[DD-r2SCAN] beta-gallium(III) oxide in C2/m, No. 12, point defect Sr_{Ga}, Ga site, CN = 6 (O), d_avg = 2.00 Å, M = 1 μB (q = +2), 2 μB (q = +1) (remark: the same atoms are lower as another defect; the spin is unsure; may be a broken-symmetry spin state; such values missed their lab check): full width at half maximum of the emission band at 0 K for electron capture at charge +2 = 0.60 eV
[r2SCAN] monoclinic zirconium dioxide, point defect As_{Zr}, total magnetic moment 1 μB for q = 0 and 0 μB for q = -1 (remark: one charge is never the lowest (negative U); such values missed their lab check): full width at half maximum of the emission band at 0 K for electron capture at charge 0 = 0.57 eV
[r2SCAN] silicon-I, Se_{Si}–B_{Si} complex, total magnetic moment 0 μB for q = +1 and 1 μB for q = 0 (remark: such values missed their lab check): full width at half maximum of the emission band at 0 K for electron capture at charge +1 = 0.07 eV, PL band width W(0 K) for hole capture by the 0 state = 0.07 eV
[HSE06] tetragonal hafnium orthosilicate (HfSiO4) in I41/amd, No. 141, point defect Sn_{Hf}, total magnetic moment 1 μB for q = -1 and 0 μB for q = -2 (remark: one charge is never the lowest (negative U); such values missed their lab check): full width at half maximum of the emission band at 0 K for electron capture at charge -1 = 0.63 eV, PL band width W(0 K) for hole capture by the -2 state = 0.61 eV
[DD-r2SCAN] cubic Y2O3 in Ia-3, Zn on Y's site, on the Y site with 6 O neighbours at a mean 2.28 Å, net spin 3 μB at charge +2 and 2 μB at charge +1, in a metastable form at charge +2 (remark: the same atoms are lower as another defect; such values missed their lab check): full width at half maximum of the emission band at 0 K for electron capture at charge +2 = 0.58 eV
[HSE06] wurtzite aluminum nitride, point defect Pt_{Al}, total magnetic moment 1 μB for q = +2 and 2 μB for q = +1 (remark: such values missed their lab check): full width at half maximum of the emission band at 0 K for electron capture at charge +2 = 0.50 eV
[HSE06] zinc-blende gallium(III) phosphide, point defect Ir_{Ga}, net magnetization 0 μB (q = 0), 1 μB (q = -1), metastable geometry for q = -1 (remark: the spin is unsure; such values missed their lab check): full width at half maximum of the emission band at 0 K for electron capture at charge 0 = 0.14 eV, PL band width W(0 K) for hole capture by the -1 state = 0.15 eV
[r2SCAN] zinc-blende cadmium telluride, point defect Pb_{Cd}, total magnetic moment 1 μB for q = +1 and 0 μB for q = 0 (remark: such values missed their lab check): full width at half maximum of the emission band at 0 K for electron capture at charge +1 = 0.12 eV
[r2SCAN] C in Fd-3m, Mg on C's site next to a vacancy of C, net spin 2 μB at charge -2 and 1 μB at charge -3 (remark: an unsure charge correction; such values missed their lab check): full width at half maximum of the emission band at 0 K for electron capture at charge -2 = 0.11 eV, PL band width W(0 K) for hole capture by the -3 state = 0.11 eV
[DD-r2SCAN] bixbyite indium(III) oxide, point defect Cd_{In}, In site, CN = 6 (O), d_avg = 2.19 Å, M = 1 μB (q = 0), 0 μB (q = -1) (remark: the host also self-traps holes; such values missed their lab check): PL band width W(0 K) for hole capture by the -1 state = 0.39 eV
[HISS] zinc-blende boron nitride, point defect Mn_{B}, total magnetic moment 2 μB for q = +2 and 1 μB for q = +1 (remark: such values missed their lab check): full width at half maximum of the emission band at 0 K for electron capture at charge +2 = 0.54 eV
[HISS] rutile germania in P42/mnm, No. 136, point defect Cu_{Ge}, total magnetic moment 4 μB for q = +1 and 3 μB for q = 0 (remark: such values missed their lab check): full width at half maximum of the emission band at 0 K for electron capture at charge +1 = 0.57 eV
[HISS] 4H-silicon carbide in P63mc, No. 186, Sc_{Si}–O_{C} complex, hexagonal C site plus cubic (k) Si site, M(q = 0) = 1 μ_B, M(q = -1) = 0 μ_B (remark: such values missed their lab check): PL band width W(0 K) for hole capture by the -1 state = 0.49 eV
[r2SCAN] hexagonal lanthana in P-3m1, No. 164, point defect Sb_{La}, total magnetic moment 1 μB for q = +1 and 0 μB for q = 0 (remark: one charge is never the lowest (negative U); such values missed their lab check): full width at half maximum of the emission band at 0 K for electron capture at charge +1 = 0.52 eV
[r2SCAN] antiferrodistortive STO, point defect Ru_{Ti}, total magnetic moment 2 μB for q = 0 and 1 μB for q = -1 (remark: depends on the cell's size; may include a distortion of the host itself; such values missed their lab check): PL band width W(0 K) for hole capture by the -1 state = 0.44 eV
[r2SCAN] wurtzite gallium(III) nitride, V_{N}–As_{N} complex, total magnetic moment 1 μB for q = 0 and 0 μB for q = -1 (remark: such values missed their lab check): PL band width W(0 K) for hole capture by the -1 state = 0.37 eV